crystal & space group & functional & result \\
\hline
GaPt$_{4}$Fe$_{3}$ & Pmmm & r2SCAN & Drude plasma energy ħΩ_p 4.76 eV; Fermi velocity v$_{F}$ (rms) 5.20 ×10⁵ m/s; ρ$_{0λ}$ product 14.9 ×10⁻¹⁶ Ω m²; smallest principal plasma frequency 3.81 eV; maximum Drude plasma frequency 5.90 eV; product of resistivity and electron mean free path along the most favourable axis 9.83 ×10⁻¹⁶ Ω m² \\
Mg$_{2}$Ca$_{3}$ & Fdd2 & r2SCAN & Drude plasma energy ħΩ_p 3.86 eV; Fermi velocity v$_{F}$ (rms) 4.67 ×10⁵ m/s; ρ$_{0λ}$ product 16.4 ×10⁻¹⁶ Ω m²; smallest principal plasma frequency 3.66 eV; maximum Drude plasma frequency 4.06 eV; product of resistivity and electron mean free path along the most favourable axis 15.1 ×10⁻¹⁶ Ω m² \\
CuPt$_{2}$La$_{2}$ & C2/m & r2SCAN & Drude plasma energy ħΩ_p 2.93 eV; Fermi velocity v$_{F}$ (rms) 3.76 ×10⁵ m/s; ρ$_{0λ}$ product 23.5 ×10⁻¹⁶ Ω m²; smallest principal plasma frequency 2.51 eV; maximum Drude plasma frequency 3.14 eV; product of resistivity and electron mean free path along the most favourable axis 20.6 ×10⁻¹⁶ Ω m² \\
Y2Ir4CuGa3 & P-4m2 & r2SCAN & Drude plasma energy ħΩ_p 3.73 eV; Fermi velocity v$_{F}$ (rms) 4.75 ×10⁵ m/s; ρ$_{0λ}$ product 17.6 ×10⁻¹⁶ Ω m²; smallest principal plasma frequency 2.27 eV; maximum Drude plasma frequency 4.28 eV; product of resistivity and electron mean free path along the most favourable axis 13.5 ×10⁻¹⁶ Ω m² \\
AlGa$_{2}$Cu$_{2}$Sr & Cmcm & r2SCAN & Drude plasma energy ħΩ_p 3.21 eV; Fermi velocity v$_{F}$ (rms) 5.84 ×10⁵ m/s; ρ$_{0λ}$ product 30.5 ×10⁻¹⁶ Ω m²; smallest principal plasma frequency 2.44 eV; maximum Drude plasma frequency 3.64 eV; product of resistivity and electron mean free path along the most favourable axis 24.6 ×10⁻¹⁶ Ω m² \\
Y2Rh4Ga5 & Fmmm & r2SCAN & Drude plasma energy ħΩ_p 2.80 eV; Fermi velocity v$_{F}$ (rms) 3.12 ×10⁵ m/s; ρ$_{0λ}$ product 21.7 ×10⁻¹⁶ Ω m²; smallest principal plasma frequency 2.34 eV; maximum Drude plasma frequency 3.42 eV; product of resistivity and electron mean free path along the most favourable axis 17.5 ×10⁻¹⁶ Ω m² \\
CrTa2O6 & P42/mnm & r2SCAN+U & Drude plasma energy ħΩ_p 1.84 eV; Fermi velocity v$_{F}$ (rms) 2.62 ×10⁵ m/s; ρ$_{0λ}$ product 41.1 ×10⁻¹⁶ Ω m²; smallest principal plasma frequency 0.98 eV; maximum Drude plasma frequency 2.14 eV; product of resistivity and electron mean free path along the most favourable axis 31.2 ×10⁻¹⁶ Ω m² \\
SnNi$_{4}$Mg & F-43m & r2SCAN & Drude plasma energy ħΩ_p 4.23 eV; Fermi velocity v$_{F}$ (rms) 2.95 ×10⁵ m/s; ρ$_{0λ}$ product 8.51 ×10⁻¹⁶ Ω m² \\
V$_{2}$CrLi$_{3}$Se$_{6}$ & C2/m & r2SCAN & Drude plasma energy ħΩ_p 0.77 eV; Fermi velocity v$_{F}$ (rms) 1.33 ×10⁵ m/s; ρ$_{0λ}$ product 128 ×10⁻¹⁶ Ω m²; smallest principal plasma frequency 0.43 eV; maximum Drude plasma frequency 1.13 eV; product of resistivity and electron mean free path along the most favourable axis 74.8 ×10⁻¹⁶ Ω m² \\
Sr2MgIr3Sb4 & P-4m2 & r2SCAN & Drude plasma energy ħΩ_p 4.10 eV; Fermi velocity v$_{F}$ (rms) 5.62 ×10⁵ m/s; ρ$_{0λ}$ product 17.3 ×10⁻¹⁶ Ω m²; smallest principal plasma frequency 3.19 eV; maximum Drude plasma frequency 4.48 eV; product of resistivity and electron mean free path along the most favourable axis 14.6 ×10⁻¹⁶ Ω m² \\
Fe$_{2}$AgSr$_{3}$O$_{8}$ & Pmm2 & r2SCAN+U & Drude plasma energy ħΩ_p 2.08 eV; Fermi velocity v$_{F}$ (rms) 4.36 ×10⁵ m/s; ρ$_{0λ}$ product 52.2 ×10⁻¹⁶ Ω m²; smallest principal plasma frequency 1.36 eV; maximum Drude plasma frequency 2.69 eV; product of resistivity and electron mean free path along the most favourable axis 31.6 ×10⁻¹⁶ Ω m² \\
Bi$_{3}$InRh$_{4}$Sr$_{2}$ & P-4m2 & r2SCAN & Drude plasma energy ħΩ_p 3.62 eV; Fermi velocity v$_{F}$ (rms) 4.28 ×10⁵ m/s; ρ$_{0λ}$ product 16.9 ×10⁻¹⁶ Ω m²; smallest principal plasma frequency 2.99 eV; maximum Drude plasma frequency 3.90 eV; product of resistivity and electron mean free path along the most favourable axis 14.1 ×10⁻¹⁶ Ω m² \\